Computed values

## Zn8Se5STe2 (space group F222)
DFT-LDA results
D(E) averaged from about 0.4 eV below to about 0.4 eV above EF: 0.297 states/eV per atom